| Crystal | Space group | System | Theory | Volume [Å³/atom] |
|---|---|---|---|---|
| Au5AgPt2 | #139 | -3% strain applied along the [110] axis | PET-OMAD-S (machine-learned potential) | 16.3 |
| NaLuPoTe | P3m1 | 3 + 3 superlattice | DFT-r2SCAN | 31.8 |
| NiAuIn4 | P4/mmm | - | PET-OMat-S (machine-learned potential) | 22.3 |
| WZnF6 | #149 | - | r²SCAN+rVV10 | 12.2 |